We ran MVS on V6GaPt [Pm-3] and found that its calculated Eg is 0.0 eV.
When rhombohedral Cu6 Pt1 [No. 148] is calculated with DFT (r2SCAN), the bulk modulus B0 is 177 GPa.